Simulation summary

tetragonal Al2NbPt (space group P4/mmm) by RPA@r2SCAN -> formation energy per atom -0.7 eV per atom
monoclinic P2SeVY4 (space group P2/m) by PBEsol -> formation energy per atom -1.0 eV per atom
monoclinic S4SnThTl2 (space group P2/m) by HSE06 (remark: doubtful: it includes the strain energy of another functional's geometry) -> formation energy per atom -1.1 eV per atom
orthorhombic Mg3Se2Te2Zn (space group Amm2) by PBEsol -> formation energy per atom -0.9 eV per atom
MoTa2W3 (space group P2/m) by r2SCAN -> formation energy per atom -0.1 eV per atom
orthorhombic AsGa2In2NP2 (space group Pmm2) by PBEsol -> formation energy per atom -0.1 eV per atom
monoclinic Hg3STe4Zn2 (space group Cm) by r2SCAN -> formation energy per atom -0.4 eV per atom
MgHf3C (space group Pm-3m) by HSE06 (remark: doubtful: it includes the strain energy of another functional's geometry) -> formation energy per atom -0.4 eV per atom
orthorhombic CN3Nb2Zr2 (space group Cmmm) by HSE06 (remark: doubtful: it includes the strain energy of another functional's geometry) -> formation energy per atom -1.3 eV per atom
hexagonal niobium monotelluride (space group P6_3/mmc) by rMS-RPBEl -> formation energy per atom -0.2 eV per atom
orthorhombic GaHfMgZn (space group Pmmm) by PBEsol -> formation energy per atom -0.3 eV per atom
cubic Pd2YZn (space group Fm-3m) by PBEsol -> formation energy per atom -0.7 eV per atom
tetragonal AlVZn2 (space group P4/mmm) by r2SCAN -> formation energy per atom -0.2 eV per atom
rhombohedral ordered ZnS0.6Se0.4 (space group R-3m) by r2SCAN -> formation energy per atom -0.6 eV per atom
RbCdGaBr6 (space group P312) by r2SCAN -> formation energy per atom -1.3 eV per atom
trigonal Mo3S6Te2Zr (space group P3m1) by BEEF-vdW -> formation energy per atom -0.8 eV per atom
monoclinic Ba3CdMg3Pd3Zn2 (space group Cm) by r2SCAN -> formation energy per atom -0.4 eV per atom
orthorhombic Pb4S3SnTe2 (space group Imm2) by PET-OMat-S (machine-learned potential) -> formation energy per atom -0.4 eV per atom
monoclinic Pb6S3SeTe2 (space group C2/m) by LDA (remark: doubtful: it includes the strain energy of another functional's geometry) -> formation energy per atom -0.6 eV per atom
tetragonal Nb6PtW (space group I4/mmm) by PBEsol -> formation energy per atom -0.2 eV per atom
orthorhombic ordered NiGe0.5Si0.5 (space group Pmc2_1) by OFR2 -> formation energy per atom -0.4 eV per atom
rhombohedral As2In4PSb (space group R3m) by r2SCAN -> formation energy per atom -0.3 eV per atom
monoclinic Mo3S5Te (space group Cm) by rVV10 -> formation energy per atom -0.8 eV per atom
tetragonal AgInLaMg4 (space group P4/mmm) by PBEsol -> formation energy per atom -0.2 eV per atom
tetragonal Al3Ni2Pt (space group P4/mmm) by LDA (remark: doubtful: it includes the strain energy of another functional's geometry) -> formation energy per atom -0.8 eV per atom
monoclinic FLiO3Se (space group C2/m) by rev-vdW-DF2 (remark: doubtful: it includes the strain energy of another functional's geometry) -> formation energy per atom -1.3 eV per atom
trigonal ordered Sn0.375Ge0.375Si0.25 (space group P3m1) by LDA -> formation energy per atom 0.1 eV per atom
trigonal P2Rh2Sr (space group P3_221) by LDA -> formation energy per atom -1.0 eV per atom
tetragonal AlGaHgTe4 (space group I-4) by r2SCAN -> formation energy per atom -0.4 eV per atom
KCu3SSe (space group P3m1) by PET-OMAD-S (machine-learned potential) -> formation energy per atom -0.4 eV per atom
tetragonal ClLi2RbSe (space group I4mm) by SCAN+rVV10 (remark: doubtful: the cell isn't fully relaxed) -> formation energy per atom -1.7 eV per atom
trigonal Ca2SrTe3 (space group P-3m1) by GAM -> formation energy per atom -1.3 eV per atom